Computed values

deprotonation of [VO(OH)(H2O)4]²⁺ in water to give [VO2(H2O)4]⁺ and H⁺ / PBE0-D3(BJ)/SMD//B3LYP-D4 with 12 explicit outer waters (remark: the same calculation in ωB97M-V/SMD missed its lab check; the method's mean absolute error on like measurements is 2.2 log units) / acid dissociation constant (pKa) at 25 °C: -4.0
gold [Fm-3m], freestanding 0.71-nm-thick (111)-oriented thin film, thickness of 3 atomic planes / PBEsol on rescaled r2SCAN geometries / electronic density of states at the Fermi energy, N(E_F): 0.323 states/(eV atom)
vacuum-separated ZrO2 (112) slab containing 8 cation planes and constructed from the tetragonal structure (space group P42/nmc), both surfaces with 1 × (2 F in place of one O) per 37 Å² cell each, indexed to a 3.6 Å × 3.6 Å × 5.2 Å cell / r2SCAN+rVV10 (remark: not checked against measurements; it may have no barrier to the lower form; only metastable; the k-mesh can miss a band edge) / two-surface average ionization energy (IE): 8.43 eV / electron affinity E_vac − E_C (avg. of both sides): 4.00 eV / computed E_g (counting any surface states): 4.43 eV
amorphous HfO2 surface bearing 6.7 OH groups per nm², reaction Hf(NEtMe)4 → HfC12H32N4(H)* (in which the surface's O-H bond parts, with what it took from the surface in brackets; Hf(NEtMe)4 = tetrakis(ethylmethylamido)hafnium) at a full inhibitor layer of (dimethylamino)trimethylsilane (bound by SiMe3(NMe2) + H* → SiC3H9* + C2H7N; 2.5 per nm²), simulation cell cross-section 1.19 nm² / r2SCAN+rVV10 (remark: an unconfirmed saddle; one patch of a glass that a learned potential made) / reacting N-H distance at the transition state: 1.34 angstrom / reacting O-H distance at the transition state: 1.20 angstrom / reacting Hf-O distance at the transition state: 4.48 angstrom
isolated system of one neutral silicon atom and one neutral germanium atom, lowest state found, referenced to the free atoms / scalar-relativistic Hartree-Fock (remark: not checked against measurements) / two-body interaction energy at 1.8 Å separation: 1.209 eV / two-body interaction energy at 2 Å separation: -0.689 eV
gas-phase reaction CoF → Co + F / a collision-limit estimate on CCSD(T)//PBE0-D3(BJ) (remark: not checked against measurements; a large T1 diagnostic) / upper bound on log10(k∞/s⁻¹) at 200 °C: -26.9 / upper bound on log10(k∞/s⁻¹) at 300 °C: -19.5 / upper bound on log10(k∞/s⁻¹) at 400 °C: -14.3
Al12Mo [Im-3], structure optimized with r2SCAN / r2SCAN with spin–orbit coupling + Boltzmann transport with a constant relaxation time (remark: the same calculation in r2SCAN missed its lab check on Hall coefficients for a constant mean free path) / ordinary low-field Hall coefficient R_H at 295 K (negative for electrons): -5.29 ×10⁻¹⁰ m³/C
layered perovskite Sr2TiO4 (Ruddlesden-Popper type) with Sn occupying 1 of the Ti sites in every 4 formula units, stress-free, space group P4/m, the ideal Ruddlesden-Popper cell's axes a ≤ b, single domain at 0 K and fixed strain / PBEsol (remark: the same calculation in r2SCAN+rVV10 missed its lab check) / directionally averaged static relative permittivity ε_r: 78.1 / static κ along the a axis: 108 / b-axis static k value: 108 / static relative permittivity along the c axis: 18.5
bixbyite indium sesquioxide [Ia-3], C-vacancy pair (C_O–V_O), charge +1, spin 1/2, about C1 symmetry, nucleus: O with 4 In at 2.12 to 2.26 Å, 2.92 Å from the atom with the most spin / HSE06 (remark: this charge is never the stable one) / ¹⁷O hyperfine coupling (A_xx + A_yy + A_zz)/3: -26.8 MHz / b(¹⁷O) in A∥ = a + 2b: -8.73 MHz / quadrupolar coupling constant χ of oxygen-17: 1.86 MHz / asymmetry parameter η: 0.77 / net spin within the atom's Voronoi cell: 0.049 electrons / PAW-sphere s spin population of the atom: 0.003 electrons
amorphous In-Ga-Zn oxide (In:Ga:Zn = 3:1:2), O atom (bonded to 2 In and 1 Zn; 2.85 Å from the defect) at an O vacancy (charge 0; the missing O was bonded to 1 In, 1 Ga and 2 Zn; nearest metals In at 1.4 Å, Zn at 1.8 Å, Zn at 2.6 Å, Ga at 3.0 Å and Ga at 3.6 Å) / r²SCAN (remark: such values missed their lab check; a learned potential made the glass) / C_Q(¹⁷O): 5.55 MHz / electric field gradient asymmetry parameter: 0.64
trisilylamine adsorbed on bare InP(110), undissociated, 0.68 molecules/nm² / rev-vdW-DF2//r2SCAN+rVV10 (remark: the same calculation in r2SCAN+rVV10 missed its lab check) / E_ads (negative for stable adsorption): -0.70 eV
zinc-blende SiGe [F-43m], Sn on Ge's site next to interstitial F, an ordered alloy, charge +1, atom: Sn with 1 F at 2.13 Å and 3 Si at 2.50 to 2.52 Å, part of the defect / PBEsol ΔSCF on r2SCAN geometries (remark: such values missed their lab check, which had only other elements; the reference defect: metastable, as the same atoms form a lower defect; one k-point can split like atoms by about 0.3 eV) / Sn 3d XPS chemical shift vs. Sn on the Ge site (q = 0): 0.87 eV
antipolar orthorhombic (Pbca) ZrO2 with Ge on 12.5% of the cation sites, with the dopants filling adjacent cation planes in turn, normal to the polar phase's a axis, unstrained Zr28Ge4O64 supercell / HSE06 on r2SCAN+rVV10 geometries (remark: not checked against measurements) / computed E_g (counting any defect levels): 4.67 eV
2H-WSe2 [P63/mmc], O on Se's site next to interstitial H, 2H polytype, at the measured lattice, charge -1, atom: O with 1 H at 1.00 Å and 3 W at 2.21 Å, part of the defect / PBEsol ΔSCF on r2SCAN geometries (remark: such values missed their lab check) / O 1s XPS chemical shift vs. O on the Se site (q = 0): 0.96 eV
gas-phase dissociative electron attachment e⁻ + MgEt(NH2) → Mg(NH2)⁻ + C2H5 / PBE0-D3(BJ)//ωB97X-D3(BJ) (remark: not checked against measurements) / thermochemical threshold E_th(0 K): 1.25 eV
gallium(III) arsenide, Si-vacancy pair (Si_Ga–V_As), q = 0 / r²SCAN (remark: such values missed their lab check, which had only other elements; one k-point can split like atoms by about 0.3 eV) / initial-state chemical shift of the Ga 2p binding energy with respect to the defect-free host, averaged over 2 atoms located 2.6 Å from the center of the defect: 0.34 eV / initial-state shift in Ga 2p core-electron binding energy (ΔCEBE) from its perfect-crystal value, for a single atom 3.3 Å from the defect center: 0.68 eV / initial-state chemical shift of the Ga 2p binding energy with respect to the defect-free host, averaged over 2 atoms located 4.1 Å from the center of the defect: 0.00 eV / initial-state Ga 2p BE shift vs. pristine bulk (one atom at 4.2 Å from the defect center, lower-valued of 2 distinct environments there): -0.03 eV / mean Ga 2p BE shift vs. defect-free bulk in the initial-state approximation (2 atoms 4.2 Å from the defect centre, higher-valued of 2 groups at this distance): 0.08 eV / initial-state shift in Ga 2p core-electron binding energy (ΔCEBE) from its perfect-crystal value, for a single atom 5.1 Å from the defect center: -0.21 eV